Simulation summary

Ga₄B₃N₆As (R3m) was studied in r2SCAN meta-GGA, where its mass density equals 5.453 g/cm³, its mean nearest-neighbour (NN) spacing equals 1.743 Å, its cell parameter a equals 3.071 Å, its cell parameter along the c axis equals 52.60 Å and its mean bond length between the As site and its 3 nearest neighbours equals 1.962 Å.